First-principles data

Compound & System & Method & Remark & Result \\
\hline
interfacial B in the Mo(110)/N-TiN(111) coincidence interface (N-terminated TiN) & 1 solute per 0.98 nm², 14:13 surface unit cell match, twist angle 0.8°, TiN strain 0.2% and -2.7% & RPBE & the same calculation in r2SCAN missed its lab check; an idealized interface, with no sites tried inside the TiN; the fracture surfaces are metastable & effect of solute on work of separation, per solute atom, Rice-Wang (positive = cohesion-enhancing, negative = embrittling), TiN-side fracture surface carrying the solute -2.28 eV \\
zirconium at the Σ9 (221)[1$\bar{1}$0] symmetric tilt grain boundary in fcc copper & one solute per 0.77 nm² of boundary area & RPBE & only its sign in r2SCAN was checked against measurements & Rice-Wang change in cleavage work per impurity atom (negative when embrittling), impurity left in place on cleavage 0.67 eV \\